r²SCAN run on orthorhombic Ca₃Pt₃In (space group Cmcm) finished: unscreened plasma frequency = 3.65 eV, Fermi-surface rms average of vF = 5.74 ×10⁵ m/s, ρ0λ product = 22.5 ×10⁻¹⁶ Ω m², minimum plasma frequency = 2.82 eV, highest plasma frequency ωp in any direction = 4.63 eV, ρλ along the most favorable axis = 15.5 ×10⁻¹⁶ Ω m²
r²SCAN run on Ca2CuZn4Ga3 (space group P-4m2) finished: unscreened plasma frequency = 5.83 eV, Fermi-surface rms average of vF = 7.63 ×10⁵ m/s, ρ0λ product = 11.7 ×10⁻¹⁶ Ω m², minimum plasma frequency = 5.27 eV, highest plasma frequency ωp in any direction = 6.09 eV, ρλ along the most favorable axis = 10.2 ×10⁻¹⁶ Ω m²
r²SCAN run on hexagonal Ti₂Co₃Si (space group P6₃/mmc) finished: unscreened plasma frequency = 3.03 eV, Fermi-surface rms average of vF = 2.14 ×10⁵ m/s, ρ0λ product = 12.2 ×10⁻¹⁶ Ω m², minimum plasma frequency = 2.75 eV, highest plasma frequency ωp in any direction = 3.52 eV, ρλ along the most favorable axis = 9.00 ×10⁻¹⁶ Ω m²
r²SCAN run on tetragonal BaMgPdGe₂ (space group I-4m2) finished: unscreened plasma frequency = 4.35 eV, Fermi-surface rms average of vF = 6.55 ×10⁵ m/s, ρ0λ product = 17.5 ×10⁻¹⁶ Ω m², minimum plasma frequency = 4.25 eV, highest plasma frequency ωp in any direction = 4.55 eV, ρλ along the most favorable axis = 16.4 ×10⁻¹⁶ Ω m²
r²SCAN run on orthorhombic CaGa₆Al₂ (space group Immm) finished: unscreened plasma frequency = 5.43 eV, Fermi-surface rms average of vF = 8.66 ×10⁵ m/s, ρ0λ product = 15.4 ×10⁻¹⁶ Ω m², minimum plasma frequency = 4.59 eV, highest plasma frequency ωp in any direction = 6.11 eV, ρλ along the most favorable axis = 12.7 ×10⁻¹⁶ Ω m²
r²SCAN run on rhombohedral Sr₃Rh₂Cu (space group R-3c) finished: unscreened plasma frequency = 3.55 eV, Fermi-surface rms average of vF = 4.84 ×10⁵ m/s, ρ0λ product = 21.7 ×10⁻¹⁶ Ω m², minimum plasma frequency = 1.71 eV, highest plasma frequency ωp in any direction = 5.66 eV, ρλ along the most favorable axis = 9.13 ×10⁻¹⁶ Ω m²
r²SCAN run on orthorhombic CaLaZn₄ (space group Imm2) finished: unscreened plasma frequency = 3.55 eV, Fermi-surface rms average of vF = 3.61 ×10⁵ m/s, ρ0λ product = 17.0 ×10⁻¹⁶ Ω m², minimum plasma frequency = 3.25 eV, highest plasma frequency ωp in any direction = 3.92 eV, ρλ along the most favorable axis = 15.3 ×10⁻¹⁶ Ω m²
r²SCAN run on monoclinic Zr₈CO₃ (space group C2/m) finished: unscreened plasma frequency = 2.68 eV, Fermi-surface rms average of vF = 2.73 ×10⁵ m/s, ρ0λ product = 21.1 ×10⁻¹⁶ Ω m², minimum plasma frequency = 2.23 eV, highest plasma frequency ωp in any direction = 3.39 eV, ρλ along the most favorable axis = 14.4 ×10⁻¹⁶ Ω m²
r²SCAN run on orthorhombic SrMn₂B₆ (space group Immm) finished: unscreened plasma frequency = 3.00 eV, Fermi-surface rms average of vF = 4.21 ×10⁵ m/s, ρ0λ product = 23.9 ×10⁻¹⁶ Ω m², minimum plasma frequency = 2.44 eV, highest plasma frequency ωp in any direction = 3.87 eV, ρλ along the most favorable axis = 14.9 ×10⁻¹⁶ Ω m²
r²SCAN run on orthorhombic Zr₅Zn₃ (space group Cmmm) finished: unscreened plasma frequency = 2.94 eV, Fermi-surface rms average of vF = 3.04 ×10⁵ m/s, ρ0λ product = 18.2 ×10⁻¹⁶ Ω m², minimum plasma frequency = 2.50 eV, highest plasma frequency ωp in any direction = 3.33 eV, ρλ along the most favorable axis = 14.2 ×10⁻¹⁶ Ω m²
r²SCAN run on Zr2TaMn (space group P4mm) finished: unscreened plasma frequency = 4.24 eV, Fermi-surface rms average of vF = 3.48 ×10⁵ m/s, ρ0λ product = 10.1 ×10⁻¹⁶ Ω m², minimum plasma frequency = 3.57 eV, highest plasma frequency ωp in any direction = 4.54 eV, ρλ along the most favorable axis = 8.87 ×10⁻¹⁶ Ω m²
r²SCAN run on HfZrAl6 (space group I4mm) finished: unscreened plasma frequency = 4.56 eV, Fermi-surface rms average of vF = 7.34 ×10⁵ m/s, ρ0λ product = 18.4 ×10⁻¹⁶ Ω m², minimum plasma frequency = 3.58 eV, highest plasma frequency ωp in any direction = 4.98 eV, ρλ along the most favorable axis = 15.4 ×10⁻¹⁶ Ω m²